Computed values

GW (G0W0 from LDA) predicts that cubic PbTiO$_3$ in Pm$\bar{3}$m (started as Pm-3m) has a calculated smallest direct gap of 2.822 eV.
SevenNet-0 (machine-learned potential) gives Al2 Cu1 Ir1 in P6$_3$mc (-2.4% uniaxial strain along [1-100]) an energy relative to the unstrained cell of 2.613 meV/atom and a uniaxial stress, positive in tension of -2.457 GPa.